According to PBEsol, a neutral Bi vacancy in K2AcBiSe4 [P2/m] (32-atom cell, from the pure elements) has an E<sub>form</sub> of 4.98 eV.

According to vdW-DF3-opt1, a neutral Sn vacancy in Al2SnTe [I-42d] (32-atom cell, from the pure elements) (remark: doubtful: it includes the strain energy of another functional's geometry) has an E<sub>form</sub> of 2.44 eV.

According to r2SCAN+SOC, a neutral Ga vacancy in Pt2CuGa [P4/mmm] (32-atom cell, from the pure elements) (remark: doubtful: it includes the strain energy of another functional's geometry) has an E<sub>form</sub> of 2.40 eV.

According to r²SCAN, neutral O in an interstitial position in Sr<sub>5</sub>Ca<sub>2</sub> [C2/m, no. 12] (in the calcium-rich limit, using a cell of 28 atoms) has an E<sub>form</sub> of -5.60 eV.

At the SCAN+rVV10 level, neutral Se on the Te site (next to 1 Hf and 2 Zr) in ordered Hf<sub>0.5</sub>Zr<sub>0.5</sub>Se<sub>1.5</sub>Te<sub>0.5</sub> [Pm, no. 6] (24-atom cell, chemical potentials of the pure elements) (remark: doubtful: it includes the strain energy of another functional's geometry) shows an E<sub>form</sub> of -0.86 eV.

At the r²SCAN level, a neutral Nb monovacancy (next to 4 Nb and 4 Ti) in TiNb<sub>3</sub> [Fm-3m, no. 225] (in the titanium-rich limit, using a cell of 32 atoms) (remark: doubtful) shows an E<sub>form</sub> of 2.28 eV.

According to PBEsol, neutral Te on the Hf site in HfZrCTe [P-3m1, no. 164] (32-atom cell, chemical potentials of the pure elements) has an E<sub>form</sub> of 5.71 eV.

At the TM level, a neutral Y monovacancy in Ca<sub>5</sub>Y<sub>3</sub>S<sub>8</sub> [R-3m, no. 166] (32-atom cell, chemical potentials of the pure elements) (remark: doubtful: it includes the strain energy of another functional's geometry) shows an E<sub>form</sub> of 2.14 eV.

At the r²SCAN level, a neutral Au monovacancy in Hf<sub>2</sub>ZrIrAu<sub>2</sub>Al<sub>3</sub> [Amm2, no. 38] (36-atom cell, chemical potentials of the pure elements) shows an E<sub>form</sub> of 3.31 eV.

At the HSE06 level, a neutral Sb monovacancy in Sr<sub>2</sub>Au<sub>2</sub>Sb [C2/m, no. 12] (30-atom cell, chemical potentials of the pure elements) (remark: doubtful: it includes the strain energy of another functional's geometry) shows an E<sub>form</sub> of 2.06 eV.

At the PET-OMat-S (machine-learned potential) level, a neutral Tl monovacancy in CaTl<sub>2</sub>Br<sub>4</sub> [P-1, no. 2] (35-atom cell, chemical potentials of the pure elements) shows an E<sub>form</sub> of 1.38 eV.

At the MACE-MPA-0+D3(BJ) (machine-learned potential) level, neutral As on the Ga site (next to 1 As and 3 P) in In<sub>5</sub>Ga<sub>2</sub>P<sub>6</sub>As [R3m, no. 160] (42-atom cell, chemical potentials of the pure elements) shows an E<sub>form</sub> of 1.66 eV.